DFT results

clean molybdenum (110) surface, reaction CCTBA → CO* + C11H10Co2O5* (dissociative adsorption), surface supercell of 1.12 nm² by r2SCAN+rVV10 (remark: the saddle may be that of another motion) → TS bond length of the Co–C bond that is cleaved 2.91 Å, minimum possible magnitude of the imaginary frequency at the saddle point 31 1/cm